{"formula": "Pb4Cd3SnSe8", "sg": "Pm", "case": "neutral Se vacancy (site 5 of 8), 32-atom cell", "xc": "HSE12s", "calculated largest spacing between adjacent energy levels near the Fermi level [eV]": 0.761, "calculated E_LUMO − E_HOMO [eV]": 0.761}
{"formula": "AuSn3Sb", "sg": "P1", "case": "neutral O interstitial, 30-atom cell, from the pure elements", "xc": "DFT (r2SCAN)", "remark": "doubtful: it includes the strain energy of another functional's geometry", "ΔE_f [eV]": -1.8}
{"formula": "TaFe2Ni9", "sg": "P4/mmm", "case": "neutral Fe vacancy, 48-atom cell", "xc": "DFT (r2SCAN)", "average nearest-neighbor outward relaxation at the defect site [Å]": -0.027, "largest displacement magnitude among host-lattice atoms [Å]": 0.048}
{"formula": "(111)-oriented Ti₆In₂N surface", "sg": "No. 225", "case": "19.1-Å-thick slab", "xc": "DFT (r2SCAN)", "DOS near E_F (about ±0.2 eV) [states/eV per atom]": 1.208}
{"formula": "ZrRh₆Ge₄", "sg": "No. 187", "case": "Ge-site Sn (6-fold site), Sn doping level: 8.33%", "xc": "DFT (r2SCAN)", "a-axis lattice constant [Å]": 7.173, "lattice constant c [Å]": 3.764, "mean distance between the dopant and its 6 nearest neighbours [Å]": 2.602, "lattice volume change on a per-atom basis [%]": 1.603}
{"formula": "AlB2N3", "sg": "Pm", "case": "neutral Al vacancy (site 2 of 2), 48-atom cell", "xc": "DFT-PBEsol", "total magnetic moment per cell [μ_B]": 1, "maximum local spin moment [μ_B]": 0.258}
{"formula": "(101)-oriented Au₅Ag₄Ge surface", "sg": "No. 123", "case": "5.7-Å-thick slab", "xc": "r2SCAN+SOC", "E_vac − E_F [eV]": 4.8}
{"formula": "Ba2ZnSi2O7", "sg": "C2/c", "xc": "hybrid DFT (HSE06)", "calculated largest spacing between adjacent energy levels near the Fermi level [eV]": 5.889, "calculated E_LUMO − E_HOMO [eV]": 5.889}
{"formula": "Bi6Se4S2Te3", "sg": "P-1", "xc": "PET-OMat-S+D3(BJ) (machine-learned potential)", "volume [Å³ per atom]": 29}
{"formula": "ZrVAg", "sg": "No. 129", "case": "vanadium-site W, 1 of 8 replaced", "xc": "r2SCAN+SOC", "DOS near E_F (about ±0.4 eV) [states/eV per atom]": 0.836}
{"formula": "PtZn₇", "sg": "No. 225", "case": "Pt-site Pd, Pd doping level: 25%", "xc": "hybrid DFT (HSE06)", "DOS near E_F (about ±0.4 eV) [states/eV per atom]": 0.201}
{"formula": "Ca2Pd2Cu", "sg": "C2/m", "case": "Pt substituting for Pd, 1 in 12", "xc": "r2SCAN+rVV10", "DOS near E_F (about ±0.4 eV) [states/eV per atom]": 0.336}
{"formula": "Au₅Al", "case": "film, in (10-10) orientation,, ~13 Å slab cut parallel to {11-20} of the hexagonal parent structure, with Hg occupying the outermost Au sites", "xc": "DFT-PBEsol", "DOS near E_F (about ±0.2 eV) [states/eV per atom]": 0.324}
{"formula": "(010)-oriented Ti₃C₂N surface", "sg": "No. 71", "case": "4.3-Å-thick slab", "xc": "DFT (LDA)", "E_vac − E_F [eV]": 3.8}
{"formula": "MgTl2Cl4", "sg": "C2/m", "xc": "DFT (r2SCAN)", "formation energy from the elements [eV atom⁻¹]": -1.6}
{"formula": "ScRu2P2", "sg": "I4/mmm", "case": "neutral Ru vacancy, 25-atom cell, from the pure elements", "xc": "rev-vdW-DF2", "remark": "doubtful: it includes the strain energy of another functional's geometry", "ΔE_f [eV]": 1.3}
{"formula": "Sr2FeReO6", "sg": "I4/m", "case": "(100) surface, 8.3 Å film", "xc": "DFT (r2SCAN)", "remark": "doubtful", "E_vac − E_CBM [eV]": 3.9}
{"formula": "MgPd₂As", "case": "film, in (001) orientation,, ca. 8 Å thick, in the ordered crystal's own setting, outermost Mg sites occupied by Cd", "xc": "DFT-PBEsol", "E_vac − E_F [eV]": 4.7}
{"formula": "WMo2VS8", "sg": "P-6m2", "case": "neutral S vacancy (site 4 of 4), 36-atom cell", "xc": "rVV10", "DOS near E_F (about ±0.4 eV) [states/eV per atom]": 0.188, "spin polarization around the Fermi energy [%]": 3.44, "total magnetic moment per cell [μ_B]": 1.266, "maximum local spin moment [μ_B]": 0.347}
{"formula": "(010)-oriented Sc₆GeSe₂S₃ surface", "sg": "No. 12", "case": "11.2-Å-thick slab", "xc": "hybrid DFT (HSE06)", "E_vac − E_F [eV]": 3.0}
{"formula": "LiZn2AlO4", "sg": "I-42m", "case": "Pb substituting for Al, 1 in 5", "xc": "DFT-PBEsol", "substitutional energy [eV]": 6.4}
{"formula": "ordered W₀.₆₂₅Mo₀.₃₇₅", "sg": "No. 155", "case": "neutral Mo vacancy, W-rich environment, 32 atoms per supercell", "xc": "MACE-MPA-0 (machine-learned potential)", "ΔE_f [eV]": 3.7}
{"formula": "TiNbC", "sg": "R3m", "case": "P substituting for C (site 2 of 2), 1 in 8", "xc": "hybrid DFT (HSE06)", "DOS near E_F (about ±0.4 eV) [states/eV per atom]": 0.459}
{"formula": "Sr₂RhPtN", "sg": "No. 123", "xc": "revTPSS", "remark": "doubtful: it includes the strain energy of another functional's geometry", "formation energy from the elements [eV atom⁻¹]": -0.5}